First-principles data

## amorphous form of InGaZnO4, O atom (bonded to 1 In and 2 Zn; 3.26 Å from the defect) at an O vacancy (charge 0; the missing O was bonded to 1 In and 3 Zn; nearest metals Zn at 1.6 Å, Zn at 1.8 Å, In at 1.9 Å, Zn at 2.5 Å and Ga at 3.3 Å)
r2SCAN results
remark: such values missed their lab check; a learned potential made the glass
C_Q (e²qQ/h) of ¹⁷O: 5.27 MHz
EFG asymmetry parameter η: 0.53